| crystal | case | functional | remark | result |
|---|---|---|---|---|
| heavily doped GaAs (F-43m) with 3.12% substitution of As by Se ([Se] = 6.9×10²⁰ cm⁻³) | periodic array of neutral dopants, at the undoped r2SCAN lattice, no spin-orbit coupling | HSE06 on r2SCAN geometries | not checked against measurements; the sampled k-points may miss some valleys | Fermi level position above the CBM 0.748 eV |
| monoclinic β-Ga2O3 (C2/m) with 2.5% of the Ga atoms replaced by Sn (9.5×10²⁰ cm⁻³) | periodic array of neutral dopants, site beside 6 O, at the undoped r2SCAN lattice, no spin-orbit coupling | LAK on r2SCAN geometries | not checked against measurements | Fermi level position above the CBM 1.016 eV |
| R3m InGaZnO4 with 11.1% of the Zn atoms replaced by Ge (1.4×10²¹ cm⁻³) | crystal with Ga and Zn in separate layers, periodic array of neutral dopants, at the undoped r2SCAN lattice, no spin-orbit coupling | TASK on r2SCAN geometries | not checked against measurements | electron Fermi energy (E_F − E_c) from the unperturbed host band structure at the same carrier concentration 1.793 eV; DOS at the Fermi level in the rigid-band approximation (undoped host, same electron density) 3.1e+21 per eV per cm³ |
| hexagonal SiC (4H, P6₃mc) with 1.3×10²¹ P atoms/cm³ occupying 2.78% of the C positions | periodic array of neutral dopants, site beside 4 Si (hexagonal), at the undoped r2SCAN lattice, site symmetry 3m, no spin-orbit coupling | TASK on r2SCAN geometries | not checked against measurements; another form is close in energy, and other methods may prefer it | electron Fermi energy (E_F − E_c) from the unperturbed host band structure at the same carrier concentration 0.431 eV; DOS at the Fermi level in the rigid-band approximation (undoped host, same electron density) 7.2e+21 per eV per cm³ |
| Ge-doped ZnO (P63mc, 2.08% of Zn sites substituted, 8.8×10²⁰ cm⁻³) | periodic array of neutral dopants, at the undoped r2SCAN lattice, no spin-orbit coupling | HSE06 on r2SCAN geometries | not checked against measurements; the Fermi level is uncertain | Fermi level position above the CBM 1.512 eV |
| 3C-SiC:Bi (F-43m, 0.926% of C sites, [Bi] = 4.5×10²⁰ cm⁻³) | periodic array of neutral dopants, at the undoped r2SCAN lattice, no spin-orbit coupling | TASK on r2SCAN geometries | not checked against measurements | electron Fermi energy (E_F − E_c) from the unperturbed host band structure at the same carrier concentration 0.324 eV; DOS at the Fermi level in the rigid-band approximation (undoped host, same electron density) 2.2e+21 per eV per cm³ |
| In2O3 (Ia-3) doped with hydrogen to 9.5×10²⁰ cm⁻³ (2.08% of the oxygen sites) | periodic array of neutral dopants, at the undoped r2SCAN lattice, no spin-orbit coupling | HSE06 on r2SCAN geometries | not checked against measurements | E_F − E_C (undoped host with the same number of electrons in jellium) 1.230 eV |
| In2O3 (Ia-3) doped with germanium to 9.5×10²⁰ cm⁻³ (3.12% of the indium sites) | periodic array of neutral dopants, site beside 6 O, at the undoped r2SCAN lattice, site symmetry -3, no spin-orbit coupling | TASK on r2SCAN geometries | not checked against measurements; another form is close in energy, and other methods may prefer it | electron Fermi energy (E_F − E_c) from the unperturbed host band structure at the same carrier concentration 1.110 eV; DOS at the Fermi level in the rigid-band approximation (undoped host, same electron density) 1.6e+21 per eV per cm³ |
| hexagonal SiC (4H, P6₃mc) with 3.0×10²¹ P atoms/cm³ occupying 6.25% of the Si positions | periodic array of neutral dopants, site beside 4 C (quasi-cubic), at the undoped r2SCAN lattice, site symmetry 3m, no spin-orbit coupling | HSE06 on r2SCAN geometries | not checked against measurements; another form is close in energy, and other methods may prefer it | electron Fermi energy (E_F − E_c) from the unperturbed host band structure at the same carrier concentration 0.547 eV; DOS at the Fermi level in the rigid-band approximation (undoped host, same electron density) 1.1e+22 per eV per cm³ |
| Si (Fd-3m) with Bi on 0.781% of the Si sites (3.9×10²⁰ cm⁻³) | periodic array of neutral dopants, at the undoped r2SCAN lattice, no spin-orbit coupling | LAK on r2SCAN geometries | not checked against measurements | E_F − E_C (undoped host with the same number of electrons in jellium) 0.158 eV |
| 3C-SiC:Sb (F-43m, 0.926% of Si sites, [Sb] = 4.5×10²⁰ cm⁻³) | periodic array of neutral dopants, at the undoped r2SCAN lattice, no spin-orbit coupling | TASK on r2SCAN geometries | not checked against measurements | Fermi level position above the CBM 0.322 eV |
| tetragonal SnO2 (P42/mnm) doped with 5.7×10²⁰ cm⁻³ W (2.08% of the Sn sites) | periodic array of neutral dopants, at the undoped r2SCAN lattice, no spin-orbit coupling | r2SCAN meta-GGA | not checked against measurements | Fermi level position above the CBM 0.867 eV |
| Si (Fd-3m) with Sb on 0.781% of the Si sites (3.9×10²⁰ cm⁻³) | periodic array of neutral dopants, at the undoped r2SCAN lattice, no spin-orbit coupling | HSE06 on r2SCAN geometries | not checked against measurements | electron Fermi energy (E_F − E_c) from the unperturbed host band structure at the same carrier concentration 0.166 eV; DOS at the Fermi level in the rigid-band approximation (undoped host, same electron density) 4.3e+21 per eV per cm³ |
| Nb-doped InGaZnO4 (R3m, 6.25% of Ga sites, 7.7×10²⁰ cm⁻³) | crystal with Ga and Zn in separate layers, periodic array of neutral dopants, at the undoped r2SCAN lattice, site symmetry m, no spin-orbit coupling | TASK on r2SCAN geometries | not checked against measurements; another form is close in energy, and other methods may prefer it | Fermi level position above the CBM 0.897 eV |
| ZnO (P63mc) at a doping level of 1.2×10²¹ cm⁻³ (2.78% substitution of Zn by Nb) | periodic array of neutral dopants, at the undoped r2SCAN lattice, site symmetry m, no spin-orbit coupling | TASK on r2SCAN geometries | not checked against measurements; another form is close in energy, and other methods may prefer it | E_F − E_C (undoped host with the same number of electrons in jellium) 1.150 eV |
| heavily bismuth-doped Si3Ge (P-4m2) with 12.5% germanium-site substitution (1.5×10²¹ cm⁻³) | ordered alloy, periodic array of neutral dopants, at the undoped r2SCAN lattice, no spin-orbit coupling | LAK on r2SCAN geometries | not checked against measurements | electron Fermi energy (E_F − E_c) from the unperturbed host band structure at the same carrier concentration 0.499 eV; DOS at the Fermi level in the rigid-band approximation (undoped host, same electron density) 7.3e+21 per eV per cm³ |